Simulation summary

1. Tl2CdGeTe4 (space group I-42m, no. 121): r²SCAN+rVV10 minimum anti-site pair energy 0.51 eV
2. LuInO3 (space group Ibca, no. 73), elements: metals: r²SCAN minimum anti-site pair energy -0.16 eV
3. Cs2PdAs2 (space group Cmcm, no. 63): r²SCAN (remark: another defect is cheaper) minimum anti-site pair energy 2.78 eV
4. ZrNbCo4 (space group F-43m, no. 216): r²SCAN minimum anti-site pair energy -0.49 eV
5. GaAl3As4 (space group I-43m, no. 217): r²SCAN minimum anti-site pair energy 0.00 eV
6. C15 ZrCo2 (space group Fd-3m, no. 227): r²SCAN minimum anti-site pair energy 1.51 eV
7. ZnBeSi2N4 (space group I-4, no. 82): r²SCAN minimum anti-site pair energy -0.16 eV
8. CoSn-type iron monostannide: r²SCAN minimum anti-site pair energy 2.03 eV
9. Nb4Al3C6 (space group P6_3/mmc, no. 194): r²SCAN minimum anti-site pair energy 2.35 eV
10. Fe5Ni7 (space group P4/mmm, no. 123), elements: metals: r²SCAN minimum anti-site pair energy 0.08 eV
11. HgCd4O5 (space group I4/m, no. 87): r²SCAN minimum anti-site pair energy 0.03 eV
12. bismuth copper oxytelluride (space group P4/nmm, no. 129): r²SCAN+rVV10 minimum anti-site pair energy 2.92 eV
13. Cs2TiS3 (space group Cmcm, no. 63): r²SCAN minimum anti-site pair energy 5.00 eV
14. spinel cadmium indium sulfide: r²SCAN+rVV10 minimum anti-site pair energy 0.49 eV
15. ZrNiSb (space group F-43m, no. 216), elements: metals: r²SCAN (remark: another defect is cheaper) minimum anti-site pair energy 3.03 eV
16. Mn3Fe9Rh (space group P1, no. 1): r²SCAN minimum anti-site pair energy -0.81 eV
17. Ag2BeGeSe4 (space group I-4, no. 82): r²SCAN minimum anti-site pair energy 0.85 eV
18. FeGa4 (space group Im-3m, no. 229): r²SCAN minimum anti-site pair energy 2.91 eV
19. Sr2Ni9Ga (space group Cmmm, no. 65): r²SCAN minimum anti-site pair energy 0.00 eV
20. Fe2Al3 (space group I4/mmm): r²SCAN minimum anti-site pair energy 0.31 eV
21. V4Ni2P3 (space group Amm2, no. 38): r²SCAN minimum anti-site pair energy 0.55 eV
22. Mn3As (space group Cmcm): r²SCAN minimum anti-site pair energy 2.73 eV
23. ZrCoSi (space group Pnma, no. 62): r²SCAN minimum anti-site pair energy 2.44 eV
24. Ag2BeSnSe4 (space group I-42m, no. 121): r²SCAN+rVV10 minimum anti-site pair energy 0.55 eV
25. spinel Lu2CdSe4: r²SCAN minimum anti-site pair energy 1.34 eV
26. Mn6AlSi (space group C2/m), elements: metals: r²SCAN minimum anti-site pair energy 0.30 eV
27. SrMn3Al9 (space group C2/m, no. 12): r²SCAN minimum anti-site pair energy 0.15 eV
28. MnAl3 (space group I4/mmm): r²SCAN minimum anti-site pair energy 0.55 eV
29. NdNiSb (space group F-43m, no. 216): r²SCAN (remark: another defect is cheaper) minimum anti-site pair energy 6.76 eV
30. Sn2Te5 (space group C2/m, no. 12): r²SCAN minimum anti-site pair energy 0.77 eV
31. B20-type manganese monogermanide: r²SCAN minimum anti-site pair energy 1.63 eV
32. chalcopyrite CdSnP2 (space group I-42d): r²SCAN+rVV10 minimum anti-site pair energy 0.97 eV